Computed values

* bare Ir(111), (cyclopentadienyl)tris(dimethylamido)hafnium adsorbed, 1.02 nm² cell: r2SCAN+rVV10 (remark: crowded by its periodic images; the adsorbed molecule has a nearly broken bond) nearest-neighbour distance from the molecule's Hf to surface Ir 2.62 Å, nearest-neighbour distance from the molecule's C to surface Ir 2.12 Å, nearest-neighbour distance from the molecule's N to surface Ir 2.21 Å, Δd_max(Hf–C)/d_0 upon adsorption 117 %, total Bader charge of the adsorbed molecule 0.42 e